{"formula": "C₂₂H₂₈I₂N₄O₂PtS₂", "sg": "P1̄, triclinic", "xc": "r2SCAN+rVV10", "quadrupole coupling size (S) [MHz]": 30.9, "highest NQR line (S) [MHz]": 15.8, "field gradient Vzz (I) [×10²¹ V/m²]": 67.8, "field gradient's asymmetry (I)": 0.20, "quadrupole coupling size (I) [MHz]": 1127, "highest NQR line (I) [MHz]": 336}
{"formula": "FrLiMgS₂", "sg": "I4̄m2, tetragonal", "xc": "r2SCAN+rVV10", "quadrupole coupling size (S) [MHz]": 4.36, "highest NQR line (S) [MHz]": 2.30}
{"formula": "matlockite-type calcium fluoride bromide", "xc": "r2SCAN+rVV10", "quadrupole coupling size (Br) [MHz]": 47.5, "highest NQR line (Br) [MHz]": 23.8, "field gradient Vzz (F) [×10²¹ V/m²]": 0.63, "field gradient's asymmetry (F)": 0.00}
{"formula": "Nb₂O₆Sc", "sg": "P2₁/c, monoclinic", "xc": "r2SCAN meta-GGA", "quadrupole coupling size (Nb) [MHz]": 22.5, "highest NQR line (Nb) [MHz]": 3.70}
{"formula": "CuInMg₂", "sg": "Amm2, orthorhombic", "xc": "r2SCAN meta-GGA", "quadrupole coupling size (In) [MHz]": 256, "highest NQR line (In) [MHz]": 42.4}
{"formula": "BaO₆Sr₂W", "sg": "P2₁/c, monoclinic", "xc": "r2SCAN meta-GGA", "quadrupole coupling size (Sr) [MHz]": 48.7, "highest NQR line (Sr) [MHz]": 7.58, "field gradient Vzz (W) [×10²¹ V/m²]": -6.98, "field gradient's asymmetry (W)": 0.93}
{"formula": "K4Au2BiAs", "sg": "Amm2", "xc": "r2SCAN+rVV10", "quadrupole coupling size (As) [MHz]": 76.9, "highest NQR line (As) [MHz]": 38.8}
{"formula": "MgInGa4", "sg": "Immm", "xc": "r2SCAN meta-GGA", "quadrupole coupling size (In) [MHz]": 181, "highest NQR line (In) [MHz]": 29.6, "field gradient Vzz (Ga) [×10²¹ V/m²]": 5.50, "field gradient's asymmetry (Ga)": 0.84, "quadrupole coupling size (Ga) [MHz]": 22.7, "highest NQR line (Ga) [MHz]": 12.6}